Task: estimate the r2SCAN+rVV10 result for HfCl4 adsorbed on a full inhibitor layer of methanethiol (bound by MeSH → CH3S* + ½ H2; 6.3 per nm²) on bare Ru(0001) (1.57 nm² cell) (remark: the inhibitors move aside, over an unknown barrier).
Answer: shortest distance from the molecule's Cl to the surface's Ru 2.53 angstrom, minimum Hf(molecule)–S(inhibitor) distance 2.66 angstrom, height of the precursor Hf atom above the topmost heavy atom of the undisturbed layer 0.5 angstrom and Q_Bader(adsorbate) -0.20 e